Computed values

crystal & system & functional & remark & segregation energy at the most stable site, relative to a substitutional site in bulk NiAl (negative = favorable segregation) [eV] \\
\hline
substitutional Cu at the Ni site of the Σ5 (210)[001] symmetric tilt grain boundary in CsCl-type NiAl & one impurity atom per 0.73 nm² & PBEsol & not checked against measurements & -0.29 \\
Cu substituting for Ni at the coincidence interface of NiAl(110) with bcc Ta(110) & one solute atom per 0.70 nm², matched at 2:3 surface cells, rotated by 0°, Ta strained by 0.1% and 0.1% & r2SCAN & not checked against measurements; an idealized interface, with no sites tried inside the Ta & -0.08 \\